{"compound": "F-covered Mo(110) (3.6 F atoms per nm² on the terrace)", "system": "etch step *MoOF2 + *F → MoOF3(g) (the Mo is an adatom, and takes F from the terrace), 1.12 nm² surface cell", "method": "rev-vdW-DF2//r²SCAN+rVV10", "remark": "not checked against measurements; the open-shell product is less sure", "reaction energy including product desorption [eV]": 4.28, "desorption energy of the gaseous product from its lowest adsorbed form found [eV]": 4.13}
{"compound": "*CH2C(CH)O → *CH2C(C)O + *H over Ru(10-11)", "method": "optB88-vdW//rev-vdW-DF2", "remark": "not checked against measurements", "reaction energy with each species adsorbed separately [eV]": -0.34}